crystal	space group	case	functional	remark	result
AlGa2Co(001) surface	Cmcm, orthorhombic	Ga-terminated, with CoAl beneath	DFT-r2SCAN	-	directionally averaged tensile surface stress 1.9 N/m
Y2SiO5	P21/c	interstitial O, in the growth that favours it most	r2SCAN with HSE06 band edges	further charges may be stable	defect formation energy at the valence band maximum (q = +2) 0.89 eV; defect formation energy at the valence band maximum (q = +1) 1.34 eV; defect formation energy at the valence band maximum (q = 0) 2.40 eV; defect formation energy at the valence band maximum (q = -1) 5.32 eV; defect formation energy at the valence band maximum (q = -2) 8.24 eV
Dy2O3	Ia-3	O migration by the vacancy mechanism, charge: -2, path: the easiest	HSE06 on a learned potential's paths	-	E_mig 1.00 eV
Ruddlesden-Popper IrSr2O4	-	neutral O vacancy (V_O), Wyckoff site 16f, x = 0.2, y = 0.45, z = 0.12, O-rich chemical potential	DFT-r2SCAN	-	ΔEf 3.19 eV
CaNiSi2	Cmcm	(010) surface, ending in half a plane of Ca over Si	DFT-r2SCAN	-	work function 2.51 eV
LuBiO3	C2/c	interstitial H, in the growth that favours it most	r2SCAN with HSE06 band edges	-	defect formation energy at the valence band maximum (q = +1) -1.66 eV; defect formation energy at the valence band maximum (q = 0) 1.79 eV; defect formation energy at the valence band maximum (q = -1) 4.52 eV
Ca2NBr	R-3m	(10-14) surface, ending in Ca over NBr, from the bulk band edges	DFT-r2SCAN	-	E_vac − E_VBM 3.94 eV
B33 TiNi	Cmcm	(021) surface, ending in Ni over Ti	DFT-r2SCAN	-	directionally averaged tensile surface stress 1.4 N/m
Ga5As3S3	Pmm2, orthorhombic	C incorporated on the As sublattice (C_As), Wyckoff 1c, x = 0.5, y = 0, z = 0.26, in the chemical potential limit that most favors the defect	r2SCAN with HSE06 band edges	-	defect formation energy at the valence band maximum (q = 0) 2.42 eV; defect formation energy at the valence band maximum (q = -1) 2.45 eV
GaInCu2Te4(101) surface	I-4, tetragonal	Te-terminated, with In beneath, from the bulk band edges	DFT-HSE06	-	electron affinity (EA) 3.93 eV
beta-Ga2O3	C2/m	Fe on Ga's site next to Mg on Ga's site	DFT-HSE06	shallow levels aren't counted	highest thermodynamically stable charge state 1 e; lowest charge at which the defect is stable -1 e
KDyC2O6(001) surface	C2/c, monoclinic	O-terminated, with O and O beneath, from the bulk band edges	DFT-r2SCAN	4f levels left out	E_vac − E_VBM 6.95 eV
YNiAl2	Cmcm	(010) surface, ending in Y over 2 Al	DFT-r2SCAN	-	surface energy γ 1.44 J m⁻²
AuRb(110) surface	Pm-3m, cubic	AuRb-terminated, with AuRb beneath, from the bulk band edges	DFT-HSE06	-	electron affinity (EA) 2.73 eV
TaTe4	P4/ncc	-	r2SCAN+rVV10	-	total DOS at the Fermi energy calculated with SOC 0.15 per eV per atom
AlSiCN	P3m1, trigonal	neutral Al vacancy (V_Al), in the aluminum-rich limit	DFT-r2SCAN	-	ΔEf 8.40 eV